## orthorhombic Ta5Al3 (Cmmm, no. 65), Si_Al (next to 4 Al and 8 Ta), substitution level 1/12
PET-OMat-S (machine-learned potential) results
substitution energy: -0.10 eV

## rhombohedral Ag6Cu (R-3m, no. 166), (11-20) slab, thickness t = 7.1 Å
hybrid DFT (HSE06) results
calculated band gap: 0.00 eV